Formula; Symmetry; Theory; Shear modulus [GPa]; Young modulus [GPa]
FeB₂ (iron diboride); No. 62; r²SCAN; 255; 608